Computed values

(11-20) Hg2 S3 Te1 Zn2 surface (P3m1, no. 156), d_slab = 4.0 Å
functional: r2SCAN+D4
remark: doubtful: it includes the strain energy of another functional's geometry
E_surf: 0.2 J/m^2

As1 Ga5 P2 Sb2 (C2, no. 5), neutral Ga-site vacancy (site 3 of 5), periodic cell with 30 atoms
functional: r²SCAN
average outward movement of the atoms coordinating the defect site: -0.316 angstrom
maximum host-atom displacement Δr_max: 0.480 angstrom

WMo3S6Se2 (Imm2), neutral S vacancy (site 2 of 3), 24-atom cell, from the pure elements
functional: HSE
remark: doubtful: it includes the strain energy of another functional's geometry
E_f: 3.1 eV

BaAl2S4 (I422)
functional: DFT-LDA
theoretical E_gap: 3.5 eV
measured: BaAl2S4 (cubic, Pa-3): band gap 4.1 eV

ZnMn2Te4 (I41/amd), Ga substituting for Zn, 1 in 4
functional: GGA-PBEsol
substitutional energy: 0.2 eV

ZrNbN (P4/nmm), (100) surface, 8.2 Å film
functional: TM
vacuum work function: 3.3 eV

sellaite (magnesium difluoride), Ag replacing Mg, sublattice concentration 1/8
functional: GGA-PBEsol
theoretical largest gap near E_F: 4.032 eV
theoretical occupied-unoccupied gap: 0.066 eV
measured: undoped MgF2 (P42/mnm): band gap 12.2 eV

Al1 Cu2 In1 Te4 (I-42m, no. 121)
functional: PET-OMAD-S (machine-learned potential)
enthalpy of formation: -0.2 eV/atom

Cl2 F1 Rb1 (P4/mmm, no. 123), neutral Li interstitial defect, periodic cell with 32 atoms
functional: HSE
theoretical largest gap near E_F: 2.412 eV
theoretical occupied-unoccupied gap: 2.412 eV
total spin magnetic moment of the cell: 1 μB
largest local spin magnetic moment μ_spin: 0.413 μB

MgFeO2 (P4/mmm)
functional: GGA-PBEsol
cell volume per atom: 10 Å^3/atom

Cr2B (Fddd)
functional: HSE
remark: doubtful: it includes the strain energy of another functional's geometry
enthalpy of formation: 0.3 eV/atom

(10-10) Rh1 Y1 Zn1 surface (P-62m, no. 189), d_slab = 12.2 Å
functional: r²SCAN
vacuum work function: 3.1 eV

(001) B-type yttrium sesquioxide surface, d_slab = 14.0 Å
functional: r²SCAN
electron affinity: 1.3 eV
measured: Y2O3 (Ia-3): electron affinity 1.84 eV

Al2 Ga1 Rh1 Sc3 Sn2, (010)-oriented film, ~12 Å thick ({10-10} of the parent hexagonal lattice), outermost Sc replaced by Mg
functional: GGA-PBEsol
vacuum work function: 3.9 eV

Mo4 Nb5 (P-3m1, no. 164)
functional: PET-MAD-S 1.6 (machine-learned potential)
lowest zone-center optical phonon frequency (negative if imaginary): 107.5 cm-1

C49-titanium disilicide, neutral Ti-site vacancy, periodic cell with 30 atoms
functional: OFR2
N(E) within ~0.4 eV of E_F: 0.284 states/eV per atom

Al2 Cu1 Ga1 Hf3 Rh2 (Cm, no. 8), Ge replacing Al, sublattice concentration 1/6
functional: HSE
remark: doubtful: the average over energy may be far from the value at the Fermi level itself, and can even change the other way
N(E) within ~0.4 eV of E_F: 0.242 states/eV per atom

(10-10) Al3 Au1 Ge2 Y3 surface (P-62m, no. 189), d_slab = 18.1 Å
functional: HSE
vacuum work function: 2.8 eV

Cd1 Pb4 S2 Te3 (Imm2, no. 44)
functional: HSE
remark: doubtful: the cell and its end members may not have kept one structure
mixing enthalpy with respect to Immm Pb4CdTe5 and Immm Pb4CdS5: 50.50 meV/atom

cubic zirconium pyrovanadate (Pa-3, no. 205), Fe replacing Zr, sublattice concentration 1/4
functional: SCAN+rVV10
remark: doubtful: it includes the strain energy of another functional's geometry
substitutional energy: 8.5 eV

ScAuIn5 (P4/mmm), neutral Sc-on-In antisite (12-fold site), 28-atom cell, from the pure elements
functional: HSE
remark: doubtful: it includes the strain energy of another functional's geometry
E_f: -1.3 eV

(10-10) Co2 Fe2 Ni1 Pt1 surface (P-3m1, no. 164), d_slab = 14.0 Å
functional: HSE
vacuum work function: 4.0 eV

famatinite Cu3SbS4 (I-42m, no. 121), Mn replacing Cu (site 1 of 2), sublattice concentration 1/12
functional: r²SCAN
N(E) within ~0.4 eV of E_F: 0.277 states/eV per atom
spin polarization near E_F: -3.84 %
total spin magnetic moment of the cell: 4.574 μB
largest local spin magnetic moment μ_spin: 4.215 μB

C3 Cr2 La2 (C2/m, no. 12), Fe replacing Cr, sublattice concentration 1/8
functional: GGA-PBEsol
N(E) within ~0.4 eV of E_F: 0.696 states/eV per atom

Pb5 S2 Se1 Te2 (Imm2, no. 44)
functional: GGA-PBEsol
theoretical lowest direct bandgap: 0.202 eV

Au1 Bi1 Cu1 In1 (P3m1, no. 156), neutral In-site vacancy, periodic cell with 36 atoms
functional: HSE
N(E) within ~0.4 eV of E_F: 0.321 states/eV per atom

Fe2 V1 W1 (P4/mmm, no. 123)
functional: r²SCAN
N(E) within ~0.2 eV of E_F: 0.437 states/eV per atom
mean Fermi speed: 3.998 10⁵ m/s

In2Se (P-3m1), (11-20) surface, 8.1 Å film
functional: PET-MAD-S 1.6 (machine-learned potential)
E_surf: 0.3 J/m^2

Ca2RuAgO6 (R3), Sr substituting for Ca (site 1 of 2), 1 in 14
functional: HISS
remark: doubtful: the cell isn't fully relaxed
theoretical largest gap near E_F: 1.775 eV
theoretical occupied-unoccupied gap: 1.775 eV
total spin magnetic moment of the cell: 7 μB
largest local spin magnetic moment μ_spin: 1.782 μB

AgBC4N4 (P-43m), Cl substituting for C, 6.25% Cl
functional: DFT-LDA
remark: doubtful
theoretical largest gap near E_F: 1.842 eV

Ag4Zn5 (I4/mmm), Ni substituting for Zn (next to 4 Ag and 8 Zn), 1 in 15
functional: r²SCAN
N(E) within ~0.4 eV of E_F: 0.276 states/eV per atom

copper zinc tin sulphide (Cu2ZnSnS4) (I-42m, no. 121), Si replacing Cu, sublattice concentration 1/8
functional: HSE
theoretical largest gap near E_F: 0.652 eV
theoretical occupied-unoccupied gap: 0.000 eV